Computed values

According to r2SCAN, from the optical spectrum, Mg3VO2N2 (R-3m, rhombohedral) has a conduction-electron plasma energy of 0.93 eV.